Simulation summary

| compound | symmetry | system | functional | remark | result |
|---|---|---|---|---|---|
| amorphous In-Ga-Zn oxide (In:Ga:Zn = 1:1:2) | - | Zn atom (bonded to 4 O; 3.28 Å from the defect) at an O vacancy holding one H (charge -1; as H on metal; the missing O was bonded to 1 In and 2 Zn; nearest metals Zn at 1.9 Å, Zn at 2.3 Å, Zn at 2.9 Å, In at 2.9 Å and Zn at 3.3 Å) | r2SCAN | such values missed their lab check; a learned potential made the glass; it may ionize in a larger cell; metals trap two of the electrons, and in HSE06 such forms are almost never as stable as charge +1; includes a lasting rearrangement of the glass | ⁶⁷Zn quadrupolar coupling constant C_Q 15.8 MHz; η (EFG) 0.83 |
| AuGa | Pnma, #62 | r²SCAN meta-GGA geometry, axes labelled c, a, b from longest to shortest | LAK | - | ballistic-limit conductance per cross-sectional area, current crossing the (111) plane 0.569 ×10¹⁵ S/m² |
| Se + I⁻ dissociation channel of gas-phase SeI⁻ | - | - | ωB97M-V//ωB97X-D3(BJ) | not checked against measurements | ΔE_diss(0 K) 1.38 eV |
| 4H-SiC | - | vanadium substituting for C, 4H phase, k site of the C sublattice, charge state 0, spin moment 3 μ_B per defect, V relaxed off-center as in a vacancy–interstitial complex, defect density 1e20 cm⁻³ | HSE06 (partly with r2SCAN force constants) + T-matrix and Boltzmann transport | the same calculation in r2SCAN missed its lab check; leaves out scattering by the defect's spin or reorientation; from a small supercell, whose images affect the defect strongly | mode-averaged phonon-defect scattering rate at ν = 2 THz 0.45 ns⁻¹; mode-averaged phonon-defect scattering rate at ν = 3 THz 2.8 ns⁻¹; mode-averaged phonon-defect scattering rate at ν = 4 THz 13 ns⁻¹; mode-averaged phonon-defect scattering rate at ν = 6 THz 210 ns⁻¹; mode-averaged phonon-defect scattering rate at ν = 8 THz 240 ns⁻¹; mode-averaged phonon-defect scattering rate at ν = 12 THz 180 ns⁻¹ |
| alpha-quartz SiO₂ | - | P_{Si} | r2SCAN with HSE06 band edges | the host's gap may be too narrow; this method missed its lab check | (1+/1-) level relative to the valence band maximum 5.92 eV; (1+/1-) level's depth below the conduction band minimum 1.87 eV |
| TiI₄ + HCOOH → Ti(HCOO)I₃ + HI TS (protolysis, gas phase) | - | on the singlet surface | ωB97X-D3(BJ) | - | magnitude of ν_imag 234 cm⁻¹; overall charge on the first reactant's atoms by Hirshfeld (stockholder) partitioning 0.05 e |
| indium- and tantalum-doped TiO₂ anatase (2 In and 2 Ta in place of titanium in 8 formula units) | - | minimum-energy configuration among those examined, no residual stress, sp. gr. P1̄, anatase parent-cell axes (a ≤ b) | PBEsol on r2SCAN+rVV10 geometries | not checked against measurements | mean Z*_aa(Ta) 5.84 e; mean Ta BEC along b 5.54 e; mean tantalum Born dynamical charge along c 6.37 e; mean Z*_aa(O) -2.77 e; mean O BEC along b -2.72 e; mean oxygen Born dynamical charge along c -2.53 e |
| amorphous InGaZnO4 (cooled at 3 K/ps) | - | O atom (bonded to 1 In and 2 Ga at 1.83 to 2.14 Å), defect-free, quenched sample 4 | LAK on r2SCAN geometries | such values missed their lab check; a learned potential made the glass | ¹⁷O quadrupole coupling constant (C_Q) 5.80 MHz |
| single Cu adatom on the Cu_0.75Bi_0.25 surface alloy on Cu(111) (alloyed in the top layer only) | - | - | transition-state theory on RPBE with r2SCAN+rVV10's prefactor | not checked against measurements; the added element's arrangement is assumed; the prefactor is assumed, and may be tenfold off | Γ_ex per path for adatom exchange with a surface atom at 25 °C 130 s⁻¹; Γ_ex per path for adatom exchange with a surface atom at 100 °C 15000 s⁻¹; Γ_ex per path for adatom exchange with a surface atom at 250 °C 3.3e+06 s⁻¹; Γ_ex per path for adatom exchange with a surface atom at 400 °C 6.5e+07 s⁻¹ |
| 3-atom Rh nucleus on a Mo(110) substrate | - | most favorable adsorption geometry found, cluster unreacted with the surface | RPBE | the same calculation in r2SCAN+rVV10 missed its lab check | E_b/n relative to isolated adatoms (positive = attractive) 0.05 eV; detachment energy of one atom to an isolated adatom 0.14 eV; ΔE per atom relative to bulk metal -0.51 eV; E_b/n relative to isolated gas-phase atoms (positive = bound) 5.49 eV |
| fcc Al(111)-(1×1)-H surface (one adatom per cell) | - | smallest surface unit cell | r2SCAN + Boltzmann transport | this method missed its lab check; the layer's order was imposed; the layer has no moiré or disorder to scatter from | 1 - p (0 for a specular surface) 0.999; (ρ − ρ_bulk)·d per surface of a thick film 9.46 μΩ cm nm |
| amorphous In-Ga-Zn-O (In:Ga:Zn = 1:4:1) | - | O atom (bonded to 1 In and 2 Ga; 3.11 Å from the defect) at interstitial H (charge -1; as a hydroxyl; nearest metals Ga at 2.4 Å, Ga at 2.4 Å, Ga at 2.4 Å, Ga at 2.5 Å and Ga at 2.8 Å) | HSE06 on r2SCAN geometries | such values missed their lab check; a learned potential made the glass; it may ionize in a larger cell; metals trap two of the electrons, and in HSE06 such forms are almost never as stable as charge +1 | ¹⁷O quadrupole coupling constant (C_Q) 5.56 MHz |
| the gas-phase dissociation BBr3(CO)⁺ → BBr2(CO)⁺ + Br | - | - | ωB97M-V//ωB97X-D3(BJ) | not checked against measurements | ΔE_diss(0 K) 0.71 eV |
| H interstitial defect in amorphous Ga₂O₃ | - | sample #8 (180 atoms), Fermi level at the CBM, relative to ½H₂ | HSE06 | a learned potential made the glass; not checked against measurements; includes a lasting rearrangement of the glass | ΔE_f of OH adjacent to two trapped electrons at its lowest-energy site (q = -1) 0.34 eV |
| a-Si₃N₄ with 4.3 NH₂/nm² and 4.3 NH/nm² | - | reaction N-H* + SiMe2(nOct)(NMe2) → N-SiMe2(nOct)* + HNMe2 (SiMe2(nOct)(NMe2) = (dimethylamino)dimethyl(octyl)silane), surface cell area 2.33 nm² | ωB97M-V//r2SCAN+rVV10 | r2SCAN+rVV10 missed its lab check on barriers; its edge-sharing tetrahedra may be unusually reactive; one patch of a glass that a learned potential made; the slab has a lower form | activation barrier from the adsorbed state 1.56 eV; apparent barrier (transition state vs. separated reactants) 0.34 eV |
| amorphous In-Zn oxide (In:Zn = 1:3) | - | O atom (bonded to 2 In and 2 Zn; 3.09 Å from the defect) at interstitial H (charge -1; as H on metal; nearest metals Zn at 1.7 Å, Zn at 1.8 Å, In at 2.7 Å, Zn at 2.7 Å and Zn at 2.9 Å) | LAK on r2SCAN geometries | such values missed their lab check; a learned potential made the glass; usually not the lowest form at this charge | ¹⁷O quadrupole coupling constant (C_Q) -1.17 MHz |